Simulation summary

* tetragonal Mn3Al2Hf (P4/mmm), +3.6% shear, axes [100] and [001]: LDA density of states N(E) averaged over approximately EF ± 0.2 eV 1.286 states/eV per atom, spin polarization ratio near the Fermi energy -49.30 %, maximum site-projected spin moment 2.126 μB
* monoclinic Mo3V2Nb (C2/m): LDA density of states N(E) averaged over approximately EF ± 0.2 eV 0.716 states/eV per atom
* monoclinic SnGa2Te4 (C2/m), using the Ga2GeTe4 cell parameters: HSE12s (remark: doubtful: this method may have relaxed the cell to another structure than the given one) density of states N(E) averaged over approximately EF ± 0.2 eV 0.171 states/eV per atom
* rhombohedral ZnRh3Ca2 (R-3m): PBEsol+SOC density of states N(E) averaged over approximately EF ± 0.2 eV 0.844 states/eV per atom
* BaNa2Y (P4/mmm): rMS-RPBEl density of states N(E) averaged over approximately EF ± 0.2 eV 1.488 states/eV per atom
* dhcp Pd (P63/mmc), +0.8% uniaxial strain along [11-20]: r²SCAN density of states N(E) averaged over approximately EF ± 0.2 eV 2.093 states/eV per atom, mean magnitude of the group velocity on the Fermi surface 2.392 10⁵ m/s, strain-induced change in total energy 0.215 meV/atom, uniaxial stress (+ tensile, − compressive) 0.506 GPa
* monoclinic Pt2Ru4WTa (C2/m): MS-PBEl density of states N(E) averaged over approximately EF ± 0.2 eV 0.634 states/eV per atom
* epsilon-tantalum mononitride (P-62m): WC density of states N(E) averaged over approximately EF ± 0.2 eV 0.099 states/eV per atom